DFT results

an As vacancy near the interface of Al2O3 on As-terminated In0.5Ga0.5As(001), 3.8 Å into the In0.5Ga0.5As from interface 1, the upper As-terminated (001) face of In0.5Ga0.5As against Al2O3, at a site bonded to 2 Ga + 2 In / TASK (remark: one site in one model; one charge is only metastable; includes a wider rearrangement of the stack; the same calculation in HSE06 missed its lab check) / transition level above valence band of In0.5Ga0.5As (+3/+1) -0.62 eV / transition level above valence band of In0.5Ga0.5As (+2/+1) -1.05 eV